DFT results

Ba8Mn8O21 (space group Pm) was studied in r²SCAN+U, with HSE06's ε∞, where its static dielectric constant equals 16.6.
MgZn2N2 (space group P-3m1) was studied in r2SCAN, where its static dielectric constant equals 31.6.
Within HSEsol, Cu2MgSiTe4 (space group I-42m) is found to have a static dielectric constant of 9.6.
Within HSE06, Bi6WO12 (space group R-3) is found to have a static dielectric constant of 45.1.